crystal & symmetry & case & measured & functional & remark & result \\
\hline
ordered Ta0.25Nb0.75N & P-6m2 & - & - & PBEsol & - & cell parameter a 5.864 Å; c-axis lattice parameter 2.860 Å \\
TaNb2CN2 & Imm2 & - & - & PBEsol & - & cell parameter a 3.102 Å; unit-cell edge length b 4.380 Å; c-axis lattice parameter 9.471 Å; ρ 10.50 g/cm3; mean NN distance 2.165 Å; minimum distance between any two atoms 2.131 Å \\
ordered InP0.4As0.6 & R3m & - & - & MACE-MPA-0+D3(BJ) (machine-learned potential) & - & bulk modulus B_0 63 GPa \\
Ta2O5 (tantalum(V) oxide) & Pmmn & (0 1 0) face, 6.6 Å film & Ta2O5 (phase not stated): electron affinity 3.3 eV & HSE06@PBE & - & electron affinity (EA) 3.08 eV \\
BiCuTeSe & Pmc21 & (0 1 0) face, 13.1 Å film & - & PBE & - & calculated VBM–CBM gap 0.15 eV \\
VTaP2O10 & Cm & - & - & PBE+U & - & calculated VBM–CBM gap 1.91 eV \\
ZrSnS2Te2 & P3m1 & Ta substituting for Zr, 1 in 4 & - & PBE+D3(BJ) & - & near-Fermi-level density of states (DOS, window half-width ≈ 0.4 eV) 0.410 states/eV per atom \\
PdTiSi2 & P21/m & (0 1 0) face, 7.0 Å film & - & PBEsol & - & surface energy γ 1.58 J/m^2 \\
defect chalcopyrite zinc indium telluride & - & - & - & PBE & - & cell volume per atom 35.2 Å³ per atom \\
B20 NiSi & P213 & - & NiSi (Pnma): formation enthalpy -85.9 kJ/mol & PW91 & doubtful: it includes the strain energy of another functional's geometry & ΔH_f -0.38 eV per atom \\
Al2CdSc4Mg & R-3m & point defect In_Mg, 1 in 4 & - & PET-MAD-S 1.6 (machine-learned potential) & - & energy of substitution -0.76 eV \\
Bi2Sb2Se3TeS2 & Pm & - & - & r2SCAN+D3(BJ) & doubtful: it includes the strain energy of another functional's geometry & Bi2Sb2Se3Te3–Bi2Sb2Se3S3 mixing energy (R3m endmembers as reference) 4.503 meV per atom \\
WNbGe2Si2 & Cm & - & - & PBEsol & - & cell volume per atom 14.7 Å³ per atom \\
W2VSi6 & Immm & (0 0 1) face, 9.5 Å film & - & r2SCAN & doubtful: it includes the strain energy of another functional's geometry & surface energy γ 2.97 J/m^2 \\
In2Al3Sb2As3 & Cm & Te substituting for Sb (next to 1 Al and 3 In), 1 in 6 & - & r2SCAN & doubtful & energy of substitution 0.14 eV \\
Mn2Na14O9 & P-3 & point defect As_O (site 3 of 3), 1 in 9 & - & PBEsol & - & net spin magnetisation per cell 8.938 μ_B; largest atomic spin magnetic moment 3.709 μ_B \\